First-principles data

HSE12s predicts that SrPdIn (P-6m2) has an electronic density of states near the Fermi level (within about 0.4 eV) of 0.540 states/eV per atom.
r2SCAN+SOC predicts that Cu-site Zn (ZnCu) in CaY2Cu (P4/mmm) (1 of 8 replaced) (remark: doubtful: it includes the strain energy of another functional's geometry) has a substitution energy E_sub of -0.28 eV.
GGA-PBEsol predicts that a (100) slab of ordered Mn2Ga0.5Al2.5 (C2/m) (17.7 Å thick film) has a magnetic moment of 0.81 Bohr magnetons per atom.
GGA-PBEsol gives Ti3Ni3Ge2Si (P-62m) a C33 of 270.7 GPa, a C44 of 123.8 GPa, a Poisson's ratio (Voigt–Reuss–Hill average) of 0.275, a longitudinal wave velocity of the polycrystalline aggregate of 6.682 km s⁻¹, a polycrystalline shear wave velocity of 3.723 km s⁻¹ and a Debye characteristic temperature from elastic data of 521.9 K.
LDA predicts that a (110) slab of SrY2Ni4Ga2 (C2/m) (7.6 Å thick film) (remark: doubtful: it includes the strain energy of another functional's geometry) has a specific surface energy of 1.58 J/m².
MS0 predicts that Al-site Ge (GeAl) in NbCo4Al (F-43m) (1 of 4 replaced) has an electronic density of states near the Fermi level (within about 0.4 eV) of 0.600 states/eV per atom, a degree of spin polarisation around EF of 12.67 %, a total magnetization of the cell of 16.5 Bohr magnetons and a largest atomic spin magnetic moment of 1.163 Bohr magnetons.
PBEsol+D3 gives a neutral vacancy on the P sublattice (VP) (site 2 of 2) in ordered GaP0.6As0.4 (Imm2) (50-atom host supercell, chemical potentials taken from the elemental phases) (remark: doubtful: it includes the strain energy of another functional's geometry) a formation energy of 3.48 eV.
HSE gives Te substituting for As in SrCaCu2As2 (P-3m1) (1 in 8) (remark: doubtful: it includes the strain energy of another functional's geometry) a substitution energy E_sub of 0.71 eV.
r²SCAN predicts that Th-site Ce (CeTh) in a sheet of Th2S2SeH2 (12.5% Ce doping) (remark: doubtful) has an ionization potential of 7.51 eV.
BEEF-vdW predicts that a (110) slab of Sr3Cu2Sn4 (C2/m) (8.5 Å thick film) has a theoretical electronic band gap of 0.00 eV.
BEEF-vdW gives the (10-10) surface of Mg3La3PdIn2 (P-62m) (19.8 Å film) a workfunction of 3.19 eV.
HSE gives the (100) surface of BaNiGa3 (I4mm) (11.0 Å film) an electronic density of states near the Fermi level (within about 0.2 eV) of 0.543 states/eV per atom.
HISS predicts that the (100) surface of TlSe-type InGaSe2 (I4/mcm) (4.1 Å film) has a theoretical smallest valence-to-conduction band gap at the same k-point of 0.517 eV.
HSE gives CmCdO2 (P4/mmm) a largest atomic spin magnetic moment of 6.536 Bohr magnetons.
HSE predicts that vanadium-site Zn (Zn_V) in D022 VAl3 (1 of 9 replaced) has an electronic density of states near the Fermi level (within about 0.4 eV) of 0.173 states/eV per atom.
HSE gives Si2GeSn (Fmm2) a theoretical electronic band gap of 0.39 eV.
r²SCAN gives a (0001) slab of Cu3Si2 (R-3m) (9.8 Å thick film) an average distance from each atom to its closest neighbor of 2.467 angstrom, a film thickness (nucleus to nucleus) of 7.812 angstrom and a min. internuclear distance of 2.449 angstrom.
r2SCAN+SOC gives Au4Ag3 (Immm) (remark: doubtful: it includes the strain energy of another functional's geometry) a formation energy from the elements of -0.07 eV/atom.
HSE gives a (101) slab of BaMn2Bi2 (I4/mmm) (8.6 Å thick film) (remark: not the ground state; doubtful: it includes the strain energy of another functional's geometry) a specific surface energy of 0.58 J/m².
GAM gives Ge substituting for Ga in MgIr4Zn2Ga (P4/mmm) (1 in 4) an electronic density of states near the Fermi level (within about 0.4 eV) of 0.525 states/eV per atom.
BLYP gives the (001) surface of lacunar spinel V4GeSe8 (F-43m) (15.1 Å film) a workfunction of 4.50 eV.
r²SCAN predicts that MgAgCuIn (F-43m) has a lattice constant a of 6.508 angstrom.
HISS gives a (100) slab of AgPS (Pnma) (17.7 Å thick film) a theoretical electronic band gap of 1.14 eV.
PET-OMat-S (machine-learned potential) predicts that Al-site Tl (TlAl) in Ni4AlGe (Pmc21) (1 of 4 replaced) has a substitution energy E_sub of 2.82 eV.
r²SCAN predicts that a neutral vacancy on the N sublattice (VN) (site 2 of 4) in Ga5Al3N4P4 (Pm) (32-site supercell) has a theoretical energy gap between occupied and unoccupied states of 0.000 eV.
GGA-PBEsol gives a (110) film of Mg2Rh (about 11 Å thick, with Al for the outermost Mg) a workfunction of 4.68 eV.
MS-PBEl gives the (110) surface of Fe3Pt2Pd (P4/mmm) (7.6 Å film) an electronic density of states near the Fermi level (within about 0.2 eV) of 0.864 states/eV per atom, a degree of spin polarisation around EF of -52.71 % and a largest atomic spin magnetic moment of 3.262 Bohr magnetons.
HSE gives a neutral Zr vacancy (next to 1 Hf, 12 Zn and 3 Zr) in HfZr2NbZn8 (Cm) (36-atom cell) an electronic density of states near the Fermi level (within about 0.4 eV) of 0.605 states/eV per atom.
r²SCAN gives a (110) slab of Ti3MoN2 (C2/m) (11.3 Å thick film) an average distance from each atom to its closest neighbor of 2.018 angstrom, a film thickness (nucleus to nucleus) of 9.975 angstrom and a min. internuclear distance of 1.890 angstrom.
GGA-PBEsol predicts that RbCrC2O6 (R-3) has a largest atomic spin magnetic moment of 2.523 Bohr magnetons.
HSE predicts that a (110) film of CdSnSb2 (about 14 Å thick) has a CBM depth below vacuum of 4.25 eV.
r²SCAN predicts that Cu-site Mo (MoCu) in CuBS2 (I-42d) (1 of 10 replaced) has a lattice constant a of 5.001 angstrom, a length of lattice vector c of 9.075 angstrom and a volume change per atom of 0.899 %.